First-principles data

CoPtAgAl intermetallic [F-43m] | DFT (PBEsol) | average band velocity magnitude at EF 3.228 10⁵ m/s | degree of spin polarisation around EF -45.10 %
SrCu2Ge2 (strontium copper germanide) [I4/mmm], (100) facet, 4.2 Å film | SevenNet-l3i5 (machine-learned potential) | E_surf 0.74 J/m²
PdCoOSe(11-20) surface [R3m], 7.9 Å film | MACE-MPA-0 (machine-learned potential) | E_surf 0.35 J/m²
ScNbSi4 (scandium niobium silicide) [F222], (110) facet, 4.2 Å film | PET-OMat-S (machine-learned potential) | E_surf 1.33 J/m²
KCdCl3 (potassium cadmium trichloride) [Pnma], (010) facet, 4.1 Å film | DFT (PBE) | ionization energy 7.55 eV
WMoTe4, sheet | MS2 | electronic DOS in a window of about ±0.4 eV centered on the Fermi energy 0.222 states/eV per atom
Co (cobalt) [Fd-3m], (111) facet, 9.4 Å film | DFT (PBE) | calculated VBM–CBM gap 0.00 eV; vs lab value: bulk Co (P63/mmc): band gap = 0 eV (a metal, no gap)
In3Ga3PAs5 [R3], P_{In}^0 center (site 2 of 3), 24-atom cell, from the pure elements | DFT (PBEsol) | ΔEf 1.67 eV